formula, case, theory, remark, vacancy-mediated migration barrier into an adjacent Ti vacancy [eV]
Bi_Ti in a-Ti38B25N37, averaged over sites, RPBE on r²SCAN geometries, not checked against measurements; a learned potential made the glass; other atoms move most in some hops; some hops end in hardly any well; sites were chosen for an easy hop of the host's atom, 0.44
Y on Ti's site in amorphous TiB2, mean over sites, PBEsol on r²SCAN geometries, not checked against measurements; a learned potential made the glass; some hops end in hardly any well; sites were chosen for an easy hop of the host's atom, 1.05
Bi_Ti in a-Ti42Si8N50, averaged over sites, RPBE on r²SCAN geometries, not checked against measurements; a learned potential made the glass; some hops don't start from their lowest state; sites were chosen for an easy hop of the host's atom, 0.41